Computed values

With rev-vdW-DF2//r2SCAN+rVV10, we obtain for the reaction O-H* + Mo(PhEt)2 → O-Mo(PhEt)(PhEt·H)* (Mo(PhEt)2 = bis(ethylbenzene)molybdenum) at a full inhibitor layer of trimethoxy(propyl)silane (bound by Si(nPr)(OMe)3 + H* → SiC5H13O2* + CH4O; 2.8 per nm²), less one molecule per cell, on a-SiO2 slab with 4.1 surface OH per nm² (1.45 nm² cell) (remark: not checked against measurements; a spectator ligand has slipped on or left its metal; one patch of a glass that a learned potential made; the slab has a lower form) a reaction energy (from the separated reactants to the adsorbed products) of 0.45 eV.

With optB88-vdW//r2SCAN+rVV10, we obtain for the reaction AlMe2(OiPr) → AlMe(OiPr)* + Me* (AlMe2(OiPr) = isopropoxodimethylaluminium) at a full inhibitor layer of (dimethylamino)trimethylsilane (bound by SiMe3(NMe2) → SiC5H14N* + ½ H2; 1.9 per nm²), less one molecule per cell, on bare Ru(0001) (1.57 nm² cell) (remark: not checked against measurements) a reaction energy (from the separated reactants to the adsorbed products) of -2.49 eV.